Simulation summary

* Sb solute in Ag under +0.6 GPa at T = 310 °C: LDA (remark: positive pressure is hydrostatic tension) solute-vacancy binding energy 0.386 eV, exchange barrier 0.534 eV, solute's relaxation volume 7.70 Å³, log10 of the solute's D in cm²/s -15.37